First-principles data

Ti₂CoGe₂ in C2/m
functional: r2SCAN meta-GGA
shear modulus: 70.4 GPa
Young's modulus: 184 GPa
Poisson ratio: 0.30
density: 6.79 g/cm³
hydrostatic bulk modulus: 156 GPa
universal anisotropy index: 0.19